Within PBE, F substituting for O (next to 1 In) in Ba3In2O6 (I4/mmm) (8.33% F) (remark: doubtful) is found to have a total spin moment per cell of 0.105 μB and a maximum spin magnetic moment on a single atom of 0.046 μB.

Within r2SCAN, the neutral hydrogen interstitial in silica (Pna2_1, No. 33) (supercell of 24 atoms) is found to have a total spin moment per cell of 1 μB and a maximum spin magnetic moment on a single atom of 0.380 μB.

A neutral vacant silicon site (site 2 of 2) in ordered Ge0.25Si0.75O2 (Cmmm, No. 65) (supercell of 24 atoms) was studied in PBEsol (remark: doubtful: the moment doesn't fit the electron count, so bands are partly filled on this k-mesh), where its total spin moment per cell equals 2.975 μB and its maximum spin magnetic moment on a single atom equals 0.475 μB.

Vanadium incorporated on the titanium sublattice in ordered Zr0.5Ti0.5O2 (P2_1, No. 4) (1 in every 4 substituted) was studied in WC, where its total spin moment per cell equals 1 μB and its maximum spin magnetic moment on a single atom equals 0.954 μB.

Within PBE+D3(BJ), niobium incorporated on the tungsten sublattice (site 1 of 2) in WMoS3Se (P3m1, No. 156) (Nb doping level: 25%) (remark: doubtful: the moment doesn't fit the electron count, so bands are partly filled on this k-mesh) is found to have a total spin moment per cell of 0.567 μB and a maximum spin magnetic moment on a single atom of 0.300 μB.

Phosphorus incorporated on the oxygen sublattice (site 3 of 3) in Na14Mn2O9 (P-3, No. 147) (1 in every 9 substituted) was studied in PBEsol, where its total spin moment per cell equals 8.997 μB and its maximum spin magnetic moment on a single atom equals 3.736 μB.

Nitrogen incorporated on the oxygen sublattice in α-quartz germanium dioxide (P3_221, No. 154) (N doping level: 16.7%) was studied in r²SCAN+D3(BJ), where its total spin moment per cell equals 1 μB and its maximum spin magnetic moment on a single atom equals 0.332 μB.

Within r2SCAN, nitrogen incorporated on the oxygen sublattice (site 3 of 6) in ordered Hf0.75Zr0.25O2 (Pmm2, No. 25) (N doping level: 12.5%) (remark: doubtful) is found to have a total spin moment per cell of 1 μB and a maximum spin magnetic moment on a single atom of 0.512 μB.

Within r²SCAN+D3(BJ)-ATM, Y substituting for Gd in hexagonal Gd2O3 (P-3m1) (1 in 12) is found to have a total spin moment per cell of 77 μB and a maximum spin magnetic moment on a single atom of 6.829 μB.

Within PBE+D4, a neutral vacant phosphorus site (site 4 of 6) in Ga2AlP3 (P3m1, No. 156) (supercell of 36 atoms) (remark: doubtful) is found to have a total spin moment per cell of 0.250 μB and a maximum spin magnetic moment on a single atom of 0.063 μB.

Within PBE, germanium incorporated on the antimony sublattice in KMgSb (P6_3mc, No. 186) (1 in every 8 substituted) (remark: doubtful: the moment doesn't fit the electron count, so bands are partly filled on this k-mesh) is found to have a total spin moment per cell of 0.556 μB and a maximum spin magnetic moment on a single atom of 0.304 μB.

A neutral vacant silicon site (site 1 of 2) in ordered Ge0.5Si2.5N4 (I-4, No. 82) (supercell of 28 atoms) was studied in PBE+D3, where its total spin moment per cell equals 4 μB and its maximum spin magnetic moment on a single atom equals 0.480 μB.

Arsenic incorporated on the selenium sublattice (site 3 of 3) in ordered WSe1.5Te0.5 (P3m1, No. 156) (As doping level: 16.7%) was studied in SCAN (remark: doubtful), where its total spin moment per cell equals 0.281 μB and its maximum spin magnetic moment on a single atom equals 0.141 μB.

Within PBE+D3, a neutral vacant gallium site in InGaAlAs3 (Imm2, No. 44) (supercell of 30 atoms) (remark: doubtful) is found to have a total spin moment per cell of 0.408 μB and a maximum spin magnetic moment on a single atom of 0.101 μB.

A neutral vacant germanium site (site 1 of 3) in ordered Si0.25Ge0.75 (P-6m2, No. 187) (supercell of 32 atoms) was studied in PW91 (remark: doubtful), where its total spin moment per cell equals 0.333 μB and its maximum spin magnetic moment on a single atom equals 0.099 μB.

Molybdenum incorporated on the niobium sublattice in N-phase sodium niobate (1 in every 6 substituted) was studied in PBE (remark: doubtful: the moment doesn't fit the electron count, so bands are partly filled on this k-mesh), where its total spin moment per cell equals 0.500 μB and its maximum spin magnetic moment on a single atom equals 0.289 μB.

A neutral antimony antisite on the gallium site (site 4 of 4) in Ga4Al3Sb7 (R3m, No. 160) (supercell of 42 atoms) was studied in HSEsol, where its total spin moment per cell equals 0.006 μB and its maximum spin magnetic moment on a single atom equals 0.001 μB.

Within r2SCAN, tin incorporated on the aluminum sublattice (site 3 of 4) in Ga3Al4As4Sb3 (Cm, No. 8) (1 in every 12 substituted) (remark: doubtful) is found to have a total spin moment per cell of 0.250 μB and a maximum spin magnetic moment on a single atom of 0.040 μB.

Within LDA, a neutral vacant vanadium site (site 2 of 2) in vanadium nitride (P6_3/mmc, No. 194) (supercell of 32 atoms) (remark: doubtful) is found to have a total spin moment per cell of 0.004 μB and a maximum spin magnetic moment on a single atom of 0.001 μB.

Within PW91, platinum incorporated on the cobalt sublattice in P2-type sodium cobalt oxide (1 in every 8 substituted) (remark: doubtful: the moment doesn't fit the electron count, so bands are partly filled on this k-mesh) is found to have a total spin moment per cell of 0.722 μB and a maximum spin magnetic moment on a single atom of 0.205 μB.

Aluminum incorporated on the germanium sublattice (site 2 of 2) in ordered Ge0.75Si0.25O2 (C2, No. 5) (1 in every 6 substituted) was studied in r2SCAN, where its total spin moment per cell equals 1 μB and its maximum spin magnetic moment on a single atom equals 0.208 μB.

Indium incorporated on the tin sublattice (site 2 of 2) in PbSn2C3 (P3m1, No. 156) (1 in every 8 substituted) was studied in HSE03 (remark: doubtful), where its total spin moment per cell equals 0.000 μB and its maximum spin magnetic moment on a single atom equals 0.000 μB.

Within PBEsol, a neutral aluminum antisite on the arsenic site (next to 1 Ga and 3 In) in In2GaAlAs4 (R3m, No. 160) (supercell of 32 atoms) (remark: doubtful) is found to have a total spin moment per cell of 0.194 μB and a maximum spin magnetic moment on a single atom of 0.014 μB.

Within r2SCAN, a neutral vacant indium site (site 2 of 2) in zinc indium selenide (I-4, No. 82) (-1% biaxial strain in the (001) plane, 35-atom supercell) is found to have a total spin moment per cell of 1 μB and a maximum spin magnetic moment on a single atom of 0.136 μB.

Within PBE+D3(BJ), silicon incorporated on the aluminum sublattice in CuPt-type In0.5Al0.5P (1 in every 7 substituted) (remark: doubtful) is found to have a total spin moment per cell of 0.476 μB and a maximum spin magnetic moment on a single atom of 0.032 μB.

Within HSEsol, bismuth incorporated on the tin sublattice in Sn2GeSiO8 (Cmmm, No. 65) (1 in every 4 substituted) (remark: doubtful) is found to have a total spin moment per cell of 0.000 μB and a maximum spin magnetic moment on a single atom of 0.000 μB.

Within PBEsol, a neutral vacant zirconium site (site 2 of 2) in Zr2SiGeO8 (C2, No. 5) (supercell of 24 atoms) (remark: doubtful: it relaxed to a cell whose proportions differ from the given one's by over 8%) is found to have a total spin moment per cell of 3.998 μB and a maximum spin magnetic moment on a single atom of 0.637 μB.

Iodine incorporated on the selenium sublattice in marcasite-type iron diselenide (Pnnm, No. 58) (1 in every 16 substituted) was studied in PBE (remark: doubtful), where its total spin moment per cell equals 0.988 μB and its maximum spin magnetic moment on a single atom equals 0.187 μB.

Zinc incorporated on the aluminum sublattice (site 3 of 4) in GaAl2N3 (P3m1, No. 156) (1 in every 16 substituted) was studied in PBEsol (remark: doubtful: the moment doesn't fit the electron count, so bands are partly filled on this k-mesh), where its total spin moment per cell equals 0.653 μB and its maximum spin magnetic moment on a single atom equals 0.115 μB.

A neutral Al-on-S antisite (next to 1 Al and 3 Ga) in GaAlS3 (P-1) (30-atom cell) was studied in PBEsol (remark: doubtful), where its total spin moment per cell equals 0.306 μB and its maximum spin magnetic moment on a single atom equals 0.039 μB.

Within PBEsol, a neutral vacant scandium site (site 1 of 2) in ordered Sc0.75Al0.25N (R-3m, No. 166) (supercell of 32 atoms) (remark: doubtful: the moment doesn't fit the electron count, so bands are partly filled on this k-mesh) is found to have a total spin moment per cell of 0.502 μB and a maximum spin magnetic moment on a single atom of 0.057 μB.

Within LDA+U, a neutral Se vacancy (site 3 of 4) in MnBi2Se4 (P-1) (28-atom cell) (remark: not the ground state) is found to have a total spin moment per cell of 20 μB and a maximum spin magnetic moment on a single atom of 4.453 μB.